- 4H-SiC, beryllium replacing carbon, 4H polytype, quasi-cubic (k) C site, charge -2, no free-carrier scattering, 1e20 defects/cm³: HSE06 (partly with r²SCAN force constants) + T-matrix and Boltzmann transport (remark: the same calculation in r2SCAN missed its lab check on dopants that give free carriers; the defect's scattering is probably a little low; the change in the bonds probably reaches beyond the atoms calculated) average rate of phonon scattering by defects at 2 THz 0.15 ns⁻¹, average rate of phonon scattering by defects at 3 THz 0.76 ns⁻¹, average rate of phonon scattering by defects at 4 THz 2.6 ns⁻¹, average rate of phonon scattering by defects at 6 THz 20 ns⁻¹, average rate of phonon scattering by defects at 8 THz 130 ns⁻¹, average rate of phonon scattering by defects at 12 THz 110 ns⁻¹
- cubic diamond (C), substitutional oxygen atom, charge +2, no free-carrier scattering, 1e20 defects/cm³: PBEsol (partly with r²SCAN force constants) + T-matrix and Boltzmann transport (remark: the same calculation in r2SCAN missed its lab check on dopants that give free carriers; from a small supercell, whose images affect the defect strongly) average rate of phonon scattering by defects at 4 THz 2.1 ns⁻¹, average rate of phonon scattering by defects at 6 THz 26 ns⁻¹, average rate of phonon scattering by defects at 8 THz 640 ns⁻¹, average rate of phonon scattering by defects at 12 THz 45 ns⁻¹, average rate of phonon scattering by defects at 16 THz 76 ns⁻¹, average rate of phonon scattering by defects at 24 THz 70 ns⁻¹
- alpha-Ga2O3 (space group R-3c), tin replacing gallium, charge +1, no free-carrier scattering, 1e20 defects/cm³: PBEsol (partly with r²SCAN force constants) + T-matrix and Boltzmann transport (remark: the same calculation in r2SCAN missed its lab check on dopants that give free carriers; the defect's scattering is probably a little low) average rate of phonon scattering by defects at 1.5 THz 0.28 ns⁻¹, average rate of phonon scattering by defects at 2 THz 1.0 ns⁻¹, average rate of phonon scattering by defects at 3 THz 11 ns⁻¹, average rate of phonon scattering by defects at 4 THz 37 ns⁻¹, average rate of phonon scattering by defects at 6 THz 24 ns⁻¹, average rate of phonon scattering by defects at 8 THz 67 ns⁻¹
- ZnInGaO4 (space group R3m), Ti on Ga's site, ordered model, charge +1, no free-carrier scattering, 1e20 defects/cm³: HSE06 (partly with r²SCAN force constants) + T-matrix and Boltzmann transport (remark: the same calculation in r2SCAN missed its lab check on dopants that give free carriers; the defect's scattering is probably a little low; the real, disordered material conducts heat much less well) average rate of phonon scattering by defects at 0.5 THz 0.0044 ns⁻¹, average rate of phonon scattering by defects at 1 THz 0.060 ns⁻¹, average rate of phonon scattering by defects at 1.5 THz 0.27 ns⁻¹, average rate of phonon scattering by defects at 2 THz 0.85 ns⁻¹, average rate of phonon scattering by defects at 3 THz 24 ns⁻¹, average rate of phonon scattering by defects at 4 THz 10 ns⁻¹
- zinc oxide (ZnO), molybdenum replacing zinc, charge +4, no free-carrier scattering, 1e20 defects/cm³: r²SCAN + T-matrix and Boltzmann transport (remark: this method missed its lab check on dopants that give free carriers; the defect's scattering is probably a little low; the change in the bonds probably reaches beyond the atoms calculated; the longest shear waves are probably too slow; rough, as a distortion around the defect is nearly unstable) average rate of phonon scattering by defects at 0.5 THz 0.78 ns⁻¹, average rate of phonon scattering by defects at 1 THz 7.9 ns⁻¹
- BN (space group F-43m), iron interstitial defect, charge +2, no free-carrier scattering, 1e20 defects/cm³: PBEsol (partly with r²SCAN force constants) + T-matrix and Boltzmann transport (remark: the same calculation in r2SCAN missed its lab check on dopants that give free carriers; the defect's scattering is probably a little low; from a small supercell, whose images affect the defect strongly; rough, as an atom is too loosely held to be harmonic) average rate of phonon scattering by defects at 3 THz 37 ns⁻¹, average rate of phonon scattering by defects at 4 THz 60 ns⁻¹, average rate of phonon scattering by defects at 6 THz 150 ns⁻¹, average rate of phonon scattering by defects at 8 THz 240 ns⁻¹, average rate of phonon scattering by defects at 12 THz 240 ns⁻¹, average rate of phonon scattering by defects at 16 THz 190 ns⁻¹
- zinc-blende GeSi (space group F-43m), nickel interstitial defect, ordered model, neutral, 1e20 defects/cm³: PBEsol (partly with r²SCAN force constants) + T-matrix and Boltzmann transport (remark: the same calculation in r2SCAN missed its lab check; the real, disordered material conducts heat much less well; rough, as an atom is too loosely held to be harmonic) average rate of phonon scattering by defects at 0.5 THz 0.013 ns⁻¹, average rate of phonon scattering by defects at 1 THz 0.30 ns⁻¹, average rate of phonon scattering by defects at 1.5 THz 22 ns⁻¹, average rate of phonon scattering by defects at 2 THz 22 ns⁻¹, average rate of phonon scattering by defects at 3 THz 62 ns⁻¹, average rate of phonon scattering by defects at 4 THz 70 ns⁻¹
- alpha-Al2O3 (space group R-3c), tungsten replacing aluminum, neutral, 3 unpaired electrons, 1e20 defects/cm³: HSE06 (partly with r²SCAN force constants) + T-matrix and Boltzmann transport (remark: the same calculation in r2SCAN missed its lab check; leaves out scattering by the defect's spin or reorientation) average rate of phonon scattering by defects at 2 THz 4.3 ns⁻¹, average rate of phonon scattering by defects at 3 THz 47 ns⁻¹, average rate of phonon scattering by defects at 4 THz 410 ns⁻¹, average rate of phonon scattering by defects at 6 THz 150 ns⁻¹, average rate of phonon scattering by defects at 8 THz 110 ns⁻¹, average rate of phonon scattering by defects at 12 THz 130 ns⁻¹